Simulation summary

[r²SCAN] a-InGaZnO (In:Ga:Zn = 1:3:6), O atom (bonded to 4 Zn; to 5 Zn without the defect; 1.67 Å from the defect) at an O vacancy (charge +2; the missing O was bonded to 1 In and 3 Zn; nearest metals Zn at 2.0 Å, Zn at 2.0 Å, In at 2.4 Å, Zn at 2.5 Å and Zn at 2.9 Å) (remark: such values missed their lab check; a learned potential made the glass): ¹⁷O quadrupole coupling constant (C_Q) = -2.51 MHz, quadrupolar asymmetry parameter ηQ = 0.36